Calculated properties

MnFe14Si (space group Cmmm), (001) surface | r²SCAN | E_surf: 2.21 J m-2
TiTeSe (space group P21/m, monoclinic), (0 0 1) face | r2SCAN+D4 | E_surf: 0.13 J m-2
CoMnO3 (space group R-3), (10-17) surface | r²SCAN | E_surf: 1.19 J m-2
Y-Ga compound YGa (space group Cmcm, orthorhombic), (0 1 0) face | r²SCAN | E_surf: 0.85 J m-2
Ca3MgSe4 (space group Cmmm), (021) surface | r2SCAN+rVV10 | E_surf: 0.53 J m-2
Ni-Rh-Zn compound NiRh3Zn4 (space group P4/mmm, tetragonal), (1 1 0) face, nonmagnetic calculation | r²SCAN | E_surf: 1.86 J m-2
scandium boride (ScB12) (space group Fm-3m, cubic), (1 0 0) face | r2SCAN+rVV10 | E_surf: 2.79 J m-2
gadolinium palladium silicide (Gd3Pd4Si4) (space group Immm, orthorhombic), (0 1 1) face | r2SCAN+rVV10 | E_surf: 1.73 J m-2